Calculated properties

[MEAM (force field)] Mn2CoNi (P4/mmm, No. 123) (remark: doubtful: it relaxed to a cell whose proportions differ from the given one's by over 8%; without LO-TO splitting): highest-frequency Γ mode without LO–TO splitting = 277 1/cm
[rVV10] SnPb3O4 (I4mm, No. 107): unit-cell edge length a = 5.693 Å, unit cell dimension c = 10.00 Å